First-principles data

| Crystal | Method | Remark | Result |
|---|---|---|---|
| cubic dirhodium phosphide (111)/orthorhombic Ag2GeS3 (010) stack | r²SCAN+rVV10 with HSE06 band edges | this method failed a lab check: a barrier's change between two metals on one substrate | electron barrier height 0.61 eV; hole barrier height 1.01 eV |
| cubic platinum (100)/orthorhombic barium metasilicate (001) junction | r²SCAN+rVV10 | this method failed a lab check: work of separation | ideal work of separation (W_sep) 1.08 J m-2 |
| crystalline Mo3NbN4 on zirconia, with 7 O/nm² at the interface | DFT (r2SCAN) | a learned potential made the glass; this method failed its lab check | metal gate effective work function 5.070 eV |
| junction between indium antimonide and In0.875Al0.125As0.25Sb0.75, pseudomorphic on InSb(001) | HSE06 + SOC | a layer has next to no gap | band offset CBM(In0.875Al0.125As0.25Sb0.75) − CBM(InSb) -0.150 eV; band offset VBM(InSb) − VBM(In0.875Al0.125As0.25Sb0.75) 0.035 eV; calculated band gap E_g of InSb 0.077 eV; calculated band gap E_g of In0.875Al0.125As0.25Sb0.75 -0.038 eV |